formula; space group; system; method; PAW-sphere p spin population of the atom [electrons]
α-quartz SiO2; P3221; As on Si's site next to interstitial F, charge +1, spin 1/2, about C1 symmetry, nucleus: O with 1 As at 1.68 Å and 1 Si at 1.68 Å, 2.38 Å from the atom with the most spin; DFT-HSE06; 0.034